- Sr$_{3}$La(CN$_{2}$)$_{2}$F$_{5}$ (Cm), (11$\bar{2}$) surface: r2SCAN+rVV10 γ$_{surf}$ 0.8 J/m^2
- TlSe-type InGaTe$_{2}$: optB86b-vdW formation energy -0.3 eV per atom
- rock-salt mercuric selenide (Fm$\bar{3}$m): r2SCAN net magnetic moment μ 0.0 μB/atom
- delafossite cuprous aluminate (R$\bar{3}$m): an optimally tuned hybrid with spin-orbit coupling calculated energy band gap 4.0 eV
- BaGa4O7 (C2/c): HSE06 volume 15 A^3/atom
- Cu$_{2}$GeSeS$_{2}$ (Imm2): HSE06 lattice thermal conductivity along the a axis at 300 K from the Boltzmann transport equation with HSE06 4.20 W/(m K), b-axis lattice thermal conductivity at 300 K (HSE06, phonon BTE) 3.38 W/(m K), c-axis κ$_{l}$ at T = 300 K obtained by solving the BTE at the HSE06 level 2.96 W/(m K), phonon mean free path at 50% cumulative lattice thermal conductivity at 300 K (BTE, HSE06) 98.3 nm, isotopically pure mean κ$_{L}$ at 300 K (HSE06, BTE) 3.54 W/(m K), relative weight of the four-phonon channel in the scattering of phonons that carry heat, from HSE06-based Boltzmann transport at 300 K 16.6 %
- ZrTi$_{2}$N (P6$_{3}$/mmc): r2SCAN width of the spectral range with hyperbolic behavior 0.00 eV, chroma in the L*a*b* color space 3, color coordinate L* 80, a* (+ red, − green) -3, b* value 0.0, smallest eigenvalue of the plasma frequency tensor 2.21 eV
- Sr$_{3}$SbBO$_{3}$ (P6$_{3}$/mmc): r2SCAN+rVV10 volume 21 A^3/atom
- PtInGe (P4/nmm): r2SCAN formation energy -0.5 eV per atom
- Cu$_{2}$ZnSiTeSe$_{3}$ (P1), temperature: 600, bands: hse06, carriers: electrons, doping: 19: r2SCAN's bands fitted to HSE06's (with spin-orbit coupling) energy gap E$_{g}$ of the band structure used, at the HSE06+SOC level 1.68 eV
- Ni$_{11}$NbO$_{8}$(BO$_{3}$)$_{4}$ (Pm): r2SCAN+U mass density 5.35 g/cm^3, energy relative to the most stable decomposition products 70 meV per atom, electronic density of states at the Fermi level N(E$_{F}$) 0.10 per eV per atom
- NiAu$_{2}$GeO$_{4}$ (P2/m): r2SCAN+U B$_{0}$ 174 GPa
- Sc$_{2}$SiS (I4$_{1}$/amd), (001) surface: r2SCAN vacuum work function 4.2 eV
- SrPd2Zn2 (I4/mmm): r2SCAN net magnetic moment μ 0.0 μB/atom
- GaSiO$_{3}$ (I4$_{1}$/a): HSE06 calculated minimum vertical gap between the valence and conduction bands 4.43 eV, calculated energy gap including spin-orbit interaction 4.41 eV
- corundum-type gallium(III) oxide: HSE06 calculated energy band gap 4.6 eV [expt.: band gap = 5.1 eV (α, corundum)]
- CsAgTe2 (C2/m): HSE06 calculated energy band gap 0.8 eV
- chalcopyrite zinc silicon nitride, (102) surface: r2SCAN γ$_{surf}$ 2.4 J/m^2
- Ga2GeO5 (Pnnm): r2SCAN lattice thermal conductivity along the most conductive direction at 300 K (BTE, r2SCAN) 3.64 W/(m K)
- RhPBr$_{2}$ (P3m1): r2SCAN+rVV10 lattice thermal conductivity along the most conductive direction at 300 K (BTE, r2SCAN) 16.83 W/(m K)
- ZrSn$_{4}$O$_{10}$ (P$\bar{1}$), (112) surface: r2SCAN IP 7.7 eV
- ZnAlPS (Pmn2$_{1}$): HSE06 calculated minimum vertical gap between the valence and conduction bands 2.93 eV
- FKO4SZn (C2/c): HSE06 calculated energy band gap 6.2 eV
- TlSrBr3 (Cmcm): rev-vdW-DF2 formation energy -1.7 eV per atom
- CdZn4Te5 (I-4): HSE06 calculated energy band gap 2.0 eV
- Ti$_{2}$Ni$_{2}$In (P4$_{2}$/mnm): r2SCAN B$_{0}$ 151 GPa
- Au$_{2}$InGa$_{2}$ (P6$_{3}$/mmc): r2SCAN formation energy -0.3 eV per atom
- Mg$_{3}$WN$_{4}$ (Pmn2$_{1}$): Boltzmann equation in r2SCAN relative coherence contribution to the lattice thermal conductivity at 300 K (BTE, r2SCAN) 1.00 %, ratio of maximum to minimum directional lattice thermal conductivity at 300 K from the Boltzmann transport equation with the r2SCAN functional 1.32, smallest principal value of the lattice thermal conductivity tensor at 300 K from the Boltzmann transport equation with r²SCAN 31.68 W/(m K), mean relative phonon linewidth at 300 K (BTE, r2SCAN) 0.70 %, r2SCAN direction-averaged lattice thermal conductivity κ$_{L}$ at 300 K 37.0 W/(m K)
- barium ferrate (I4$_{1}$/a), (121) surface: r2SCAN γ$_{surf}$ 0.8 J/m^2
- MgCr$_{2}$Nb$_{2}$S$_{8}$ (Imm2), (110) surface: r2SCAN γ$_{surf}$ 0.5 J/m^2
- AlB2-type yttrium diboride: r2SCAN optical transmission window width above the lowest-energy plasmon 0.00 eV, width of the spectral range with hyperbolic behavior 0.00 eV, chroma in the L*a*b* color space 6, color coordinate L* 65, a* (+ red, − green) 0.00, b* value 6
- Ga$_{4}$GeSb$_{2}$Te (I$\bar{4}$2m), temperature: 300, mass of: Te, mass: 79.0: Boltzmann equation in r2SCAN+rVV10, with Te's mass set to 79 wave-like tunneling fraction of the lattice thermal conductivity at 300 K from the Boltzmann transport equation in r2SCAN with the mass of one element altered 0.75 %, four-phonon contribution to the total scattering rate of heat-carrying phonons at 300 K with one element's mass modified (BTE, r2SCAN) 11.1 %, phonon mean free path at 50% cumulative lattice thermal conductivity at 300 K (BTE, r2SCAN, one element's mass changed) 132.3 nm, lattice thermal conductivity along the a axis at 300 K from the Boltzmann transport equation in r2SCAN with the atomic mass of one element changed 13.52 W/(m K), phonon thermal conductivity along the b axis at T = 300 K from r²SCAN Boltzmann transport calculations with the mass of one atomic species modified 13.52 W/(m K), κ$_{ph}$ ∥ c (300 K, phonon BTE, DFT-r2SCAN, modified mass for one element) 12.08 W/(m K)